SiHCl on Ru(0001); rev-vdW-DF2 (remark: some starts fell apart, so it may be short-lived); net atoms-in-molecules (AIM) charge of the adsorbate: 0.24 e; adsorption-induced work function change at a coverage of one adsorbate per 1.02 nm²: 0.02 eV; top harmonic vibrational frequency of the adsorbed species: 1745 cm⁻¹
HfI4 adsorbed on bare β-Mo2N(001), coverage 0.69 per nm², intact; r2SCAN+rVV10 (remark: the surface is metastable, as it has a lower form); net QTAIM charge of the adsorbate: -0.58 e; work function change upon adsorption: 0.22 eV
Si(100)-(2×1) with one OH and one H on each dimer (OH all on the same side of the row) and adsorbed NH3, undissociated, 0.85 molecules/nm²; r2SCAN+rVV10; net QTAIM charge of the adsorbate: 0.06 e; change in vacuum level on adsorption: -0.14 eV
MeOH adsorbed on amorphous SiO2 with 4.1 F per nm², undissociated, 0.69 molecules/nm²; r2SCAN+rVV10 (remark: one small patch, and a learned potential made the glass; the surface is metastable, as it has a lower form); net QTAIM charge of the adsorbate: 0.01 e; change in vacuum level on adsorption: 0.02 eV
CH3CHOH on Rh(111); rev-vdW-DF2; net atoms-in-molecules (AIM) charge of the adsorbate: -0.05 e; adsorption-induced work function change at a coverage of one adsorbate per 1.01 nm²: -0.65 eV; top harmonic vibrational frequency of the adsorbed species: 3492 cm⁻¹
HCOOH adsorbed on the clean anatase TiO2(101) surface, undissociated, 0.86 molecules/nm²; r2SCAN+rVV10; net QTAIM charge of the adsorbate: 0.01 e; change in vacuum level on adsorption: -0.44 eV
MoO2(CH3C(O)CHC(CH2)O)(acac) adsorbed on Mo(111), acac: acetylacetonate; rev-vdW-DF2; net atoms-in-molecules (AIM) charge of the adsorbate: -4.14 e; adsorption-induced work function change at a coverage of one adsorbate per 1.55 nm²: -0.35 eV; top harmonic vibrational frequency of the adsorbed species: 3091 cm⁻¹
atomic N adsorbed on Si-terminated C54-TiSi2(111); rev-vdW-DF2; net atoms-in-molecules (AIM) charge of the adsorbate: -2.08 e; adsorption-induced work function change at a coverage of one adsorbate per 1.36 nm²: -0.01 eV; top harmonic vibrational frequency of the adsorbed species: 774 cm⁻¹
SiH4 adsorbed on TiN(111) terminated by a complete O layer on the sites of the next N layer, undissociated, 1.08 molecules/nm²; r2SCAN+rVV10 (remark: an idealized termination); net QTAIM charge of the adsorbate: 0.01 e; work function change upon adsorption: 0.02 eV
BC adsorbed on Ir(111); rev-vdW-DF2; net atoms-in-molecules (AIM) charge of the adsorbate: -0.25 e; adsorption-induced work function change at a coverage of one adsorbate per 1.03 nm²: -0.04 eV; top harmonic vibrational frequency of the adsorbed species: 1022 cm⁻¹
Zr(NMe2)4 adsorbed on fluorinated α-Al2O3(0001), with 15.3 bridging F per nm², coverage 0.73 per nm², intact; r2SCAN+rVV10; net QTAIM charge of the adsorbate: 0.05 e; change in vacuum level on adsorption: 0.05 eV
adsorbed SiCl4 on clean AlN(10-10), undissociated, 1.08 molecules/nm²; r2SCAN+rVV10 (remark: at best metastable, as a reacted form is lower in r2SCAN+rVV10); net QTAIM charge of the adsorbate: -0.06 e; change in vacuum level on adsorption: -0.90 eV
O3 adsorbed on bare hexagonal La2O3(0001), coverage 0.83 per nm², intact; r2SCAN+rVV10; net QTAIM charge of the adsorbate: -0.84 e; change in vacuum level on adsorption: 0.31 eV; adsorbate magnetic moment, Hirshfeld spin analysis, magnitude: 0.90 μ_B
CH3NCH2CH2N adsorbed on Al/Ni-terminated NiAl(110); rev-vdW-DF2; net atoms-in-molecules (AIM) charge of the adsorbate: -1.99 e; adsorption-induced work function change at a coverage of one adsorbate per 0.94 nm²: -0.81 eV; top harmonic vibrational frequency of the adsorbed species: 2943 cm⁻¹